Calculated properties

[Zr(C2H3O2)(OH)4(H2O)]- (solvent: water), distorted octahedral, singlet, ligand bound by 1 carboxyl O; ligand, in any protonation state: acetate by ωB97M-V/SMD//B3LYP-D4 with no outer waters => Zr–O(carboxy) WBI 0.39, minimum Zr–OH Wiberg bond order 0.73, WBI_max(Zr–OH) 0.80, WBI for the Zr–O_water bond 0.26